Simulation summary

Task: estimate the Stillinger-Weber (force field) result for trigonal Cd<sub>3</sub>Zn<sub>3</sub>SeTe<sub>5</sub> (P3m1, #156) ([0001] axis strained uniaxially by +3%).
Answer: lowest optical phonon at the zone centre (negative if imaginary) 28.02 cm⁻¹

Q: What does Stillinger-Weber (force field) give for trigonal Hg<sub>3</sub>Cd<sub>5</sub>S<sub>5</sub>Se<sub>3</sub> (P3m1, #156)?
A: The lowest optical phonon at the zone centre (negative if imaginary) is 24.64 cm⁻¹.

Q: What does Hartree-Fock give for tetragonal SrGaAlS<sub>4</sub> (P4/nbm, #125)?
A: The lowest optical phonon at the zone centre (negative if imaginary) is 51.98 cm⁻¹.

Task: estimate the HSE03 result for Li5Pd (P-62m).
Answer: lowest optical phonon at the zone centre (negative if imaginary) 120.6 cm⁻¹

Q: What does SevenNet-l3i5 (machine-learned potential) give for rhombohedral Y<sub>6</sub>TeO<sub>12</sub> (R-3, #148)?
A: The lowest optical phonon at the zone centre (negative if imaginary) is 108.8 cm⁻¹.

Task: estimate the DFT-PBEsol result for rhombohedral MgCdS<sub>2</sub> (R-3m, #166).
Answer: lowest optical phonon at the zone centre (negative if imaginary) 65.72 cm⁻¹

Task: estimate the DFT-PBEsol result for Cu4Zr2Se3S3 (Cm) (-1.5% biaxial strain in the (001) plane).
Answer: lowest optical phonon at the zone centre (negative if imaginary) 45.39 cm⁻¹

Task: estimate the DFT-r2SCAN result for K2ScInI4Br2 (P-1) (on the lattice of Rb2ScInI4Br2).
Answer: lowest optical phonon at the zone centre (negative if imaginary) 24.91 cm⁻¹, mean electronic relative permittivity 3.874 and long-wavelength refractive index (mean over directions) 1.968